Calculated properties

| Formula | Symmetry | Case | Method | Result |
|---|---|---|---|---|
| rhombohedral AlIn4PSb4 | R3m | - | SCAN+rVV10 | electronic DOS in a window of about ±0.2 eV centered on the Fermi energy 0.035 states/eV per atom |
| tetragonal CuAg3Co3Rh | P-4m2 | - | DFT-PBEsol | electronic DOS in a window of about ±0.2 eV centered on the Fermi energy 1.109 states/eV per atom; spin polarization near the Fermi level -68.55 %; largest local spin magnetic moment μ_spin 1.782 μB; magnetocrystalline anisotropy energy (positive for an easy axis) -0.109 meV atom⁻¹; magnetocrystalline anisotropy energy per unit volume (positive values favor an easy axis) -1.317 MJ/m³; orbital moment m_orb of the most strongly magnetic element 0.102 μB |
| trigonal MoTaSi2C4 | P3m1 | pressure: 4 GPa | DFT-r2SCAN | electronic DOS in a window of about ±0.2 eV centered on the Fermi energy 0.385 states/eV per atom |
| Heusler Zn2AgAu | - | - | PBEsol+SOC | electronic DOS in a window of about ±0.2 eV centered on the Fermi energy 0.239 states/eV per atom; average Fermi velocity 13.86 10⁵ m/s; arithmetic mean of the Voigt and Reuss shear moduli 26.44 GPa; modulus of elasticity (Hill average) 74.34 GPa; single-crystal elastic constant C11 138.8 GPa; single-crystal elastic constant C12 127.8 GPa |